Simulation summary

Task: estimate the HISS result for the (010) Mg2Zn2Se3Te surface [Cm, No. 8] (film thickness 8.3 Å).
Answer: EA 3.19 eV

Task: estimate the HISS+SOC result for the (11-20) Mg2STe surface [R3m, No. 160] (film thickness 12.8 Å) (remark: doubtful: it includes the strain energy of another functional's geometry).
Answer: E_surf 0.34 J/m²

Task: estimate the r2SCAN result for FrRb2Au3Bi2 [R-3m, No. 166].
Answer: a-axis length 6.671 Å and unit-cell parameter c 22.50 Å

Q: What does PBEsol give for neutral interstitial Li (Li(i)) in Rb2KTlI4 [P2/m, No. 10] (32 atoms per supercell)?
A: The net spin magnetization integrated over the cell is 1 μ_B and the largest local spin magnetic moment μ_spin is 0.200 μ_B.

Q: What does r²SCAN+SOC give for the (101) Zr5Mo surface [P4/mmm, No. 123] (film thickness 12.7 Å) (remark: doubtful: it includes the strain energy of another functional's geometry)?
A: The E_surf is 1.89 J/m².

Q: What does PBEsol give for Ti3Sn [Cmcm]?
A: The mean atomic volume is 17.3 Å³ per atom.

Task: estimate the HSE06 result for the (10-10) Pb3SnS4 surface [R-3m, No. 166] (film thickness 6.0 Å) (remark: doubtful).
Answer: calculated smallest valence-to-conduction band gap at the same k-point 0.529 eV

Q: What does r2SCAN give for Ca3Zn9InGa2 [Fmm2, No. 42]?
A: The mean atomic volume is 19.4 Å³ per atom.

Task: estimate the MACE-MPA-0 (machine-learned potential) result for V2Pd3 [I4/mmm, No. 139].
Answer: compression modulus 158 GPa

Task: estimate the N12 result for a Ti atom occupying a Sb lattice site (Ti(Sb)) in a sheet of Cu2Sb2S5 (1/8 substitution) (remark: doubtful: the cells may differ in a second way, such as a distortion that only some of them made, so their differences needn't come from the stated change).
Answer: near-Fermi-level density of states (DOS, window half-width ≈ 0.4 eV) 0.535 states/eV per atom

Q: What does MACE-MPA-0 (machine-learned potential) give for the neutral Ta vacancy (V(Ta)) in K3ZrTa2O9 [P-3m1, No. 164] (30 atoms per supercell, pure elements as reference)?
A: The defect formation enthalpy ΔH_f is 17.14 eV.

Task: estimate the HSE06 result for the (110) surface of CaY2Cu [P4/mmm] (7.4 Å film) (remark: doubtful: it includes the strain energy of another functional's geometry).
Answer: E_surf 0.79 J/m²

Q: What does LDA give for Co2ZrSi2 [I4/mmm, No. 139]?
A: The near-Fermi-level density of states (DOS, window half-width ≈ 0.4 eV) is 0.601 states/eV per atom.

Task: estimate the WC result for the (10-10) CoSnF6 surface [R-3, No. 148] (film thickness 4.5 Å).
Answer: largest local spin magnetic moment μ_spin 2.689 μ_B

Q: What does rVV10 give for a neutral Xe interstitial in LiZnCl3 [C2/m] (30-atom cell, from the pure elements)?
A: The defect formation enthalpy ΔH_f is 1.85 eV.

Task: estimate the PBEsol result for Y3AsSb2 [Fmmm, No. 69].
Answer: mean atomic volume 27.0 Å³ per atom

Q: What does HSE12 give for the (110) RhCu surface [I41/amd, No. 141] (film thickness 11.7 Å)?
A: The near-Fermi-level density of states (DOS, window half-width ≈ 0.2 eV) is 0.428 states/eV per atom.

Task: estimate the r2SCAN result for the (11-20) surface of RhNiSi4 [R-3m] (7.8 Å film).
Answer: near-Fermi-level density of states (DOS, window half-width ≈ 0.2 eV) 0.351 states/eV per atom

Task: estimate the r2SCAN result for Ti4NbCN4 [R3m].
Answer: near-Fermi-level density of states (DOS, window half-width ≈ 0.4 eV) 0.373 states/eV per atom

Task: estimate the r2SCAN result for a neutral Zn-on-V antisite in VZn3Ga3 [R-3m] (28-atom cell).
Answer: near-Fermi-level density of states (DOS, window half-width ≈ 0.4 eV) 0.290 states/eV per atom

Task: estimate the PBEsol result for the (010) MnFe7 surface [Cmmm, No. 65] (film thickness 5.9 Å) (remark: doubtful).
Answer: nearest-neighbor distance averaged over all atoms 2.401 Å, slab thickness between the outermost nuclei 3.989 Å and minimum interatomic distance 2.336 Å

Q: What does HSE06 give for HfZr2Ga2 [P4/mbm, No. 127]?
A: The near-Fermi-level density of states (DOS, window half-width ≈ 0.4 eV) is 0.825 states/eV per atom.

Q: What does HSE06 give for a neutral Al-on-Ti antisite defect (Al(Ti)) in Ti2MnPt2PdAl2 [P-4m2, No. 115] (32 atoms per supercell)?
A: The near-Fermi-level density of states (DOS, window half-width ≈ 0.4 eV) is 0.323 states/eV per atom.

Task: estimate the PET-OMat-S (machine-learned potential) result for Mn2FePtNi6Pd2 [P1].
Answer: compression modulus 172 GPa

Q: What does HSE06+D3 give for a sheet of Hf2ZrS4Se2 [Cm, No. 8] (layer count 2) (remark: doubtful)?
A: The conduction-band effective mass is 0.42 m_e.

Q: What does PBEsol give for a Sn atom occupying an In lattice site (Sn(In)) in MgZr2In [P4/mmm, No. 123] (1/8 substitution)?
A: The substitution energy is -0.54 eV.

Task: estimate the LDA result for MgHgZn2Te4 [I-42m, No. 121] (remark: doubtful: it includes the strain energy of another functional's geometry).
Answer: ΔH_f -0.41 eV/atom

Q: What does PBEsol give for a (001) film of Au3Ga2Al (about 10 Å thick ({001} on the underlying tetragonal axes), with Pt for the outermost Au)?
A: The near-Fermi-level density of states (DOS, window half-width ≈ 0.2 eV) is 0.342 states/eV per atom.

Task: estimate the HSEsol result for a (11-20) film of NaAcTe2 (≈9-Å-thick layer, film plane {110} in the underlying cubic frame, outermost Ac exchanged for Bi).
Answer: calculated band gap 1.73 eV

Task: estimate the HSE06 result for the (100) Pd5Ag4 surface [I4/mmm, No. 139] (film thickness 4.2 Å) (remark: doubtful: it includes the strain energy of another functional's geometry).
Answer: E_surf 1.37 J/m²

Task: estimate the PBEsol+D3(BJ) result for δ-GaSe [P63mc].
Answer: ΔH_f -0.52 eV/atom
In experiments on GaSe (phase not stated), the formation enthalpy is -35 kcal/mol (298 K, combustion calorimetry).

Task: estimate the r2SCAN result for the neutral Al vacancy (V(Al)) (next to 8 Al and 4 Ta) in TiTaAl4 [I-4m2, No. 119] (24 atoms per supercell).
Answer: near-Fermi-level density of states (DOS, window half-width ≈ 0.4 eV) 0.445 states/eV per atom